DFT results

Crystal  Symmetry  Theory  Remark  Result
ZrTaSi$_{4}$  F222, No. 22  LDA  -  density 7.141 g/cm³; mean distance to the nearest neighbour 2.570 Å; lattice constant a 4.900 Å; lattice constant b 8.397 Å; lattice constant c 8.692 Å; mean distance from the Zr site to its 14 nearest neighbours 2.885 Å
TaMnC  I-4m2, No. 119  PET-OMat-S (machine-learned potential)  not the ground state  shear modulus (Hill average) 63.78 GPa; Young's modulus (Hill average) 157.7 GPa; elastic constant C11 343.3 GPa; elastic constant C12 108.3 GPa; elastic constant C13 23.45 GPa; elastic constant C33 98.02 GPa
BaSr$_{2}$Hf$_{3}$O$_{9}$  P-3m1, No. 164  SevenNet-0 (machine-learned potential)  -  shear modulus (Hill average) 94.31 GPa; Young's modulus (Hill average) 237.8 GPa; elastic constant C11 288.7 GPa; elastic constant C12 100.4 GPa; elastic constant C13 108.9 GPa; elastic constant C33 275.6 GPa
Ge2Si3  C2/m  r2SCAN  -  shortest distance from Si to its first shell of neighbours 2.354 Å; longest distance from Si to its first shell of neighbours 2.405 Å